Simulation summary

Crystal & System & Method & Sphere-integrated magnetic moment on the NH2 fragment after 6.83 fs [μ_B] & Sphere-integrated magnetic moment on the NH2 fragment after 14.23 fs [μ_B] & Sphere-integrated magnetic moment on the NH2 fragment after 22.91 fs [μ_B] & Sphere-integrated magnetic moment on the NH2 fragment after 33.41 fs [μ_B] & Sphere-integrated magnetic moment on the NH2 fragment after 45.41 fs [μ_B] & Sphere-integrated magnetic moment on the NH2 fragment after 60.41 fs [μ_B] \\
\hline
AlN(0001) with 0.75 ML NH2 and 0.25 ML NH3 on top Al sites & recoil ejection of NH2 from the surface, NH2 launched as a whole with 5.31 eV along the outward normal, its N having 1 bond to surface Al and lying 0.57 Å below the outermost atom, 1.00 nm² surface cell, T = 0 K, single trajectory & r2SCAN molecular dynamics & 0.00 & 0.00 & 0.00 & 0.00 & 0.36 & 0.43 \\